{"formula": "wz-GaN:Zn,Mo with 6.25% Zn and 2.08% Mo as percentages of all cation sites", "case": "zero stress, single Ga44Zn3MoN48 SQS, monodomain state", "xc": "LDA", "remark": "not checked against measurements", "stiffness matrix element C11 [GPa]": 350, "stiffness matrix element C12 [GPa]": 137, "stiffness matrix element C13 [GPa]": 101, "stiffness matrix element C33 [GPa]": 379, "stiffness matrix element C44 [GPa]": 90}
{"formula": "polar orthorhombic (Pca21) Hf0.5Zr0.5O2", "case": "(001) film at 0% biaxial strain, one quasi-random Hf16Zr16O64 cell, single domain, axis 1 the long one and 3 along the polarization as counted from fluorite", "xc": "r2SCAN+rVV10", "remark": "not checked against measurements", "stiffness matrix element C11 [GPa]": 396, "stiffness matrix element C22 [GPa]": 404, "stiffness matrix element C33 [GPa]": 391, "stiffness matrix element C23 [GPa]": 131, "stiffness matrix element C13 [GPa]": 116, "stiffness matrix element C12 [GPa]": 154}
{"formula": "wz-AlN:Mg,Hf with 8.33% Mg and 8.33% Hf as percentages of all cation sites", "case": "(0001)-oriented film at -3% biaxial strain, single Al40Mg4Hf4N48 special quasirandom structure, monodomain", "xc": "PBEsol", "remark": "not checked against measurements", "stiffness matrix element C11 [GPa]": 374, "stiffness matrix element C12 [GPa]": 173, "stiffness matrix element C13 [GPa]": 121, "stiffness matrix element C33 [GPa]": 359, "stiffness matrix element C44 [GPa]": 83}
{"formula": "polar Pca2₁ ZrO2 with cation-site fractions of 3.12% Sr and 6.25% Ta", "case": "unstressed, one Zr29Ta2SrO64 special quasi-random structure, single-domain, long axis labelled 1, positive 3 along the polarization relative to the fluorite parent phase", "xc": "LDA", "remark": "not checked against measurements", "stiffness matrix element C11 [GPa]": 388, "stiffness matrix element C22 [GPa]": 382, "stiffness matrix element C33 [GPa]": 357, "stiffness matrix element C23 [GPa]": 130, "stiffness matrix element C13 [GPa]": 125, "stiffness matrix element C12 [GPa]": 162}
{"formula": "wurtzite Zn0.67Mg0.33O with Hf on 2.08% of the cation sites and compensating vacancies on 2.08% of the cation sites", "case": "stress-free, one quasi-random Zn30Mg16HfO48 cell, single domain", "xc": "r2SCAN", "remark": "not checked against measurements", "stiffness matrix element C11 [GPa]": 196, "stiffness matrix element C12 [GPa]": 116, "stiffness matrix element C13 [GPa]": 101, "stiffness matrix element C33 [GPa]": 146, "stiffness matrix element C44 [GPa]": 44}
{"formula": "Sr-substituted polar orthorhombic ZrO2 with Sr on 3.12% of cation sites and 1.56% of the O sites vacant to compensate it", "case": "(001) film with ε_xx = ε_yy = -1% in the film plane, one quasirandom Zr31SrO63 supercell, monodomain, index 1 for the long axis, index 3 for the polarization direction relative to fluorite", "xc": "PBEsol", "remark": "not checked against measurements", "stiffness matrix element C11 [GPa]": 380, "stiffness matrix element C22 [GPa]": 355, "stiffness matrix element C33 [GPa]": 362, "stiffness matrix element C23 [GPa]": 127, "stiffness matrix element C13 [GPa]": 123, "stiffness matrix element C12 [GPa]": 162}
{"formula": "Sr-substituted polar orthorhombic HfO2 with Sr on 3.12% of cation sites and 1.56% of the O sites vacant to compensate it", "case": "(111) film with ε_xx = ε_yy = +3% in the film plane, one quasirandom Hf31SrO63 supercell, monodomain, index 1 for the long axis, index 3 for the polarization direction relative to fluorite", "xc": "PBEsol", "remark": "not checked against measurements", "stiffness matrix element C11 [GPa]": 207, "stiffness matrix element C22 [GPa]": 341, "stiffness matrix element C33 [GPa]": 343, "stiffness matrix element C23 [GPa]": 97, "stiffness matrix element C13 [GPa]": 47, "stiffness matrix element C12 [GPa]": 73}
{"formula": "wz-Al0.67Sc0.33N:Zn,Hf with 2.08% Zn and 2.08% Hf as percentages of all cation sites", "case": "zero stress, single Al30Sc16HfZnN48 SQS, monodomain state", "xc": "HSE06", "remark": "not checked against measurements", "stiffness matrix element C11 [GPa]": 309, "stiffness matrix element C12 [GPa]": 150, "stiffness matrix element C13 [GPa]": 134, "stiffness matrix element C33 [GPa]": 200, "stiffness matrix element C44 [GPa]": 103}
{"formula": "wz-GaN:Ca,Hf with 16.7% Ca and 16.7% Hf as percentages of all cation sites", "case": "zero stress, single Ga32Ca8Hf8N48 SQS, monodomain state", "xc": "PBEsol", "remark": "not checked against measurements", "stiffness matrix element C11 [GPa]": 236, "stiffness matrix element C12 [GPa]": 120, "stiffness matrix element C13 [GPa]": 108, "stiffness matrix element C33 [GPa]": 210, "stiffness matrix element C44 [GPa]": 63}
{"formula": "w-Al0.67Sc0.33N with Zn at 12.5% of the metal sites and charge-balancing vacancies at 4.17% of the N sites", "case": "zero stress, single Al26Sc16Zn6N46 SQS, monodomain state", "xc": "HSE06", "remark": "not checked against measurements", "stiffness matrix element C11 [GPa]": 266, "stiffness matrix element C12 [GPa]": 135, "stiffness matrix element C13 [GPa]": 118, "stiffness matrix element C33 [GPa]": 179, "stiffness matrix element C44 [GPa]": 94}
{"formula": "wurtzite-type Al0.67Sc0.33N doped with beryllium on 4.17% of the cation sites and oxygen on 4.17% of the anion sites", "case": "zero stress, single Al30Sc16Be2N46O2 SQS, monodomain state", "xc": "r2SCAN", "remark": "not checked against measurements", "stiffness matrix element C11 [GPa]": 296, "stiffness matrix element C12 [GPa]": 139, "stiffness matrix element C13 [GPa]": 125, "stiffness matrix element C33 [GPa]": 208, "stiffness matrix element C44 [GPa]": 101}
{"formula": "B-doped wurtzite AlN with B on 25% of cation sites", "case": "zero stress, single Al36B12N48 SQS, monodomain state", "xc": "PBEsol", "remark": "not checked against measurements", "stiffness matrix element C11 [GPa]": 427, "stiffness matrix element C12 [GPa]": 149, "stiffness matrix element C13 [GPa]": 118, "stiffness matrix element C33 [GPa]": 382, "stiffness matrix element C44 [GPa]": 125}
{"formula": "Y-substituted polar orthorhombic Hf0.5Zr0.5O2 with Y on 6.25% of cation sites and 1.56% of the O sites vacant to compensate it", "case": "(111) film with ε_xx = ε_yy = +3% in the film plane, one quasirandom Hf15Zr15Y2O63 supercell, monodomain, index 1 for the long axis, index 3 for the polarization direction relative to fluorite", "xc": "r2SCAN+rVV10", "remark": "not checked against measurements", "stiffness matrix element C11 [GPa]": 238, "stiffness matrix element C22 [GPa]": 347, "stiffness matrix element C33 [GPa]": 355, "stiffness matrix element C23 [GPa]": 96, "stiffness matrix element C13 [GPa]": 55, "stiffness matrix element C12 [GPa]": 71}
{"formula": "Be-substituted polar orthorhombic HfO2 with Be on 3.12% of cation sites and 1.56% of the O sites vacant to compensate it", "case": "(111) film with ε_xx = ε_yy = 0% in the film plane, one quasirandom Hf31BeO63 supercell, monodomain, index 1 for the long axis, index 3 for the polarization direction relative to fluorite", "xc": "r2SCAN+rVV10", "remark": "not checked against measurements", "stiffness matrix element C11 [GPa]": 378, "stiffness matrix element C22 [GPa]": 390, "stiffness matrix element C33 [GPa]": 375, "stiffness matrix element C23 [GPa]": 124, "stiffness matrix element C13 [GPa]": 113, "stiffness matrix element C12 [GPa]": 148}
{"formula": "Sc-doped wurtzite GaN with Sc on 25% of cation sites", "case": "(0001)-oriented film at -3% biaxial strain, single Ga36Sc12N48 special quasirandom structure, monodomain", "xc": "r2SCAN+rVV10", "remark": "not checked against measurements", "stiffness matrix element C11 [GPa]": 333, "stiffness matrix element C12 [GPa]": 170, "stiffness matrix element C13 [GPa]": 133, "stiffness matrix element C33 [GPa]": 342, "stiffness matrix element C44 [GPa]": 66}
{"formula": "Pr-substituted polar orthorhombic HfO2 with Pr on 12.5% of cation sites and 3.12% of the O sites vacant to compensate it", "case": "unstressed, one Hf28Pr4O62 special quasi-random structure, single-domain, long axis labelled 1, positive 3 along the polarization relative to the fluorite parent phase", "xc": "r2SCAN+rVV10", "remark": "not checked against measurements; the polar phase is strongly distorted", "stiffness matrix element C11 [GPa]": 315, "stiffness matrix element C22 [GPa]": 399, "stiffness matrix element C33 [GPa]": 388, "stiffness matrix element C23 [GPa]": 139, "stiffness matrix element C13 [GPa]": 98, "stiffness matrix element C12 [GPa]": 131}
{"formula": "HfO2 in space group Pca2₁ (No. 29)", "case": "(101) film, +2% biaxial strain, single domain, axis 1 = long axis, axis 3 ∥ P (fluorite reference)", "xc": "r2SCAN", "remark": "not checked against measurements", "stiffness matrix element C11 [GPa]": 303, "stiffness matrix element C22 [GPa]": 405, "stiffness matrix element C33 [GPa]": 394, "stiffness matrix element C23 [GPa]": 117, "stiffness matrix element C13 [GPa]": 78, "stiffness matrix element C12 [GPa]": 98}
{"formula": "wurtzite AlN with Mg on 8.33% of the cation sites and Zr on 8.33% of the cation sites", "case": "(0001) film at +2% biaxial strain, one quasi-random Al40Mg4Zr4N48 cell, single domain", "xc": "PBEsol", "remark": "not checked against measurements", "stiffness matrix element C11 [GPa]": 304, "stiffness matrix element C12 [GPa]": 117, "stiffness matrix element C13 [GPa]": 113, "stiffness matrix element C33 [GPa]": 220, "stiffness matrix element C44 [GPa]": 108}
{"formula": "wz-GaN:Mg,Ta with 33.3% Mg and 16.7% Ta as percentages of all cation sites", "case": "zero stress, single Ga24Mg16Ta8N48 SQS, monodomain state", "xc": "r2SCAN+rVV10", "remark": "not checked against measurements", "stiffness matrix element C11 [GPa]": 261, "stiffness matrix element C12 [GPa]": 120, "stiffness matrix element C13 [GPa]": 100, "stiffness matrix element C33 [GPa]": 200, "stiffness matrix element C44 [GPa]": 75}
{"formula": "polar Pca2₁ phase of ZrO2 with 6.25 cat.% Ti", "case": "(111) film with ε_xx = ε_yy = 0% in the film plane, one quasirandom Zr30Ti2O64 supercell, monodomain, index 1 for the long axis, index 3 for the polarization direction relative to fluorite", "xc": "LDA", "remark": "not checked against measurements", "stiffness matrix element C11 [GPa]": 383, "stiffness matrix element C22 [GPa]": 386, "stiffness matrix element C33 [GPa]": 367, "stiffness matrix element C23 [GPa]": 127, "stiffness matrix element C13 [GPa]": 116, "stiffness matrix element C12 [GPa]": 154}
{"formula": "B-doped wurtzite AlN with B on 6.25% of cation sites", "case": "zero stress, single Al45B3N48 SQS, monodomain state", "xc": "r2SCAN+rVV10", "remark": "not checked against measurements", "stiffness matrix element C11 [GPa]": 420, "stiffness matrix element C12 [GPa]": 143, "stiffness matrix element C13 [GPa]": 111, "stiffness matrix element C33 [GPa]": 396, "stiffness matrix element C44 [GPa]": 126}
{"formula": "wz-GaN:Be,Sn with 4.17% Be and 4.17% Sn as percentages of all cation sites", "case": "zero stress, single Ga44Be2Sn2N48 SQS, monodomain state", "xc": "r2SCAN+rVV10", "remark": "not checked against measurements", "stiffness matrix element C11 [GPa]": 358, "stiffness matrix element C12 [GPa]": 133, "stiffness matrix element C13 [GPa]": 97, "stiffness matrix element C33 [GPa]": 395, "stiffness matrix element C44 [GPa]": 95}
{"formula": "wurtzite AlN with Y on 8.33% of the cation sites, with the dopants filling adjacent basal planes in turn", "case": "stress-free, Al44Y4N48 cell, single domain", "xc": "r2SCAN+rVV10", "remark": "not checked against measurements", "stiffness matrix element C11 [GPa]": 356, "stiffness matrix element C12 [GPa]": 134, "stiffness matrix element C13 [GPa]": 115, "stiffness matrix element C33 [GPa]": 332, "stiffness matrix element C44 [GPa]": 97}
{"formula": "wurtzite AlN with Li on 12.5% of the cation sites and Si on 25% of the cation sites", "case": "stress-free, one quasi-random Al30Si12Li6N48 cell, single domain", "xc": "HSE06", "remark": "not checked against measurements", "stiffness matrix element C11 [GPa]": 369, "stiffness matrix element C12 [GPa]": 122, "stiffness matrix element C13 [GPa]": 100, "stiffness matrix element C33 [GPa]": 351, "stiffness matrix element C44 [GPa]": 115}
{"formula": "Be-doped wurtzite ZnO with Be on 25% of cation sites", "case": "zero stress, single Zn36Be12O48 SQS, monodomain state", "xc": "HSE06", "remark": "not checked against measurements", "stiffness matrix element C11 [GPa]": 244, "stiffness matrix element C12 [GPa]": 124, "stiffness matrix element C13 [GPa]": 106, "stiffness matrix element C33 [GPa]": 234, "stiffness matrix element C44 [GPa]": 56}
{"formula": "polar orthorhombic (space group No. 29) ZrO2 co-substituted with Y (6.25% of cation sites) and Ce (3.12% of cation sites) plus compensating O-site vacancies (1.56% of O sites)", "case": "unstressed, one Zr29Y2CeO63 special quasi-random structure, single-domain, long axis labelled 1, positive 3 along the polarization relative to the fluorite parent phase", "xc": "HSE06", "remark": "not checked against measurements", "stiffness matrix element C11 [GPa]": 330, "stiffness matrix element C22 [GPa]": 387, "stiffness matrix element C33 [GPa]": 386, "stiffness matrix element C23 [GPa]": 128, "stiffness matrix element C13 [GPa]": 103, "stiffness matrix element C12 [GPa]": 130}
{"formula": "wz-AlN:Zn,Ta with 16.7% Zn and 8.33% Ta as percentages of all cation sites", "case": "zero stress, single Al36Zn8Ta4N48 SQS, monodomain state", "xc": "HSE06", "remark": "not checked against measurements", "stiffness matrix element C11 [GPa]": 348, "stiffness matrix element C12 [GPa]": 137, "stiffness matrix element C13 [GPa]": 112, "stiffness matrix element C33 [GPa]": 318, "stiffness matrix element C44 [GPa]": 101}
{"formula": "polar orthorhombic (space group No. 29) HfO2 co-substituted with Y (6.25% of cation sites) and Si (3.12% of cation sites) plus compensating O-site vacancies (1.56% of O sites)", "case": "unstressed, one Hf29Y2SiO63 special quasi-random structure, single-domain, long axis labelled 1, positive 3 along the polarization relative to the fluorite parent phase", "xc": "HSE06", "remark": "not checked against measurements", "stiffness matrix element C11 [GPa]": 333, "stiffness matrix element C22 [GPa]": 381, "stiffness matrix element C33 [GPa]": 393, "stiffness matrix element C23 [GPa]": 125, "stiffness matrix element C13 [GPa]": 104, "stiffness matrix element C12 [GPa]": 125}
{"formula": "polar Pca2₁ HfO2 with cation-site fractions of 6.25% Al and 6.25% Nb", "case": "unstressed, one Hf28Al2Nb2O64 special quasi-random structure, single-domain, long axis labelled 1, positive 3 along the polarization relative to the fluorite parent phase", "xc": "HSE06", "remark": "not checked against measurements", "stiffness matrix element C11 [GPa]": 282, "stiffness matrix element C22 [GPa]": 402, "stiffness matrix element C33 [GPa]": 401, "stiffness matrix element C23 [GPa]": 128, "stiffness matrix element C13 [GPa]": 71, "stiffness matrix element C12 [GPa]": 107}
{"formula": "Y-doped wurtzite Al0.75Sc0.25N with Y on 16.7% of cation sites", "case": "(0001)-oriented film at -1% biaxial strain, single Al28Sc12Y8N48 special quasirandom structure, monodomain", "xc": "PBEsol", "remark": "not checked against measurements", "stiffness matrix element C11 [GPa]": 256, "stiffness matrix element C12 [GPa]": 145, "stiffness matrix element C13 [GPa]": 128, "stiffness matrix element C33 [GPa]": 188, "stiffness matrix element C44 [GPa]": 79}
{"formula": "B-doped wurtzite AlN with B on 8.33% of cation sites", "case": "(0001)-oriented film at +2% biaxial strain, single Al44B4N48 special quasirandom structure, monodomain", "xc": "r2SCAN+rVV10", "remark": "not checked against measurements", "stiffness matrix element C11 [GPa]": 381, "stiffness matrix element C12 [GPa]": 114, "stiffness matrix element C13 [GPa]": 111, "stiffness matrix element C33 [GPa]": 338, "stiffness matrix element C44 [GPa]": 133}
{"formula": "Zn-substituted polar orthorhombic ZrO2 with Zn on 3.12% of cation sites and 1.56% of the O sites vacant to compensate it", "case": "(111) film with ε_xx = ε_yy = 0% in the film plane, one quasirandom Zr31ZnO63 supercell, monodomain, index 1 for the long axis, index 3 for the polarization direction relative to fluorite", "xc": "r2SCAN+rVV10", "remark": "not checked against measurements", "stiffness matrix element C11 [GPa]": 347, "stiffness matrix element C22 [GPa]": 369, "stiffness matrix element C33 [GPa]": 369, "stiffness matrix element C23 [GPa]": 123, "stiffness matrix element C13 [GPa]": 105, "stiffness matrix element C12 [GPa]": 133}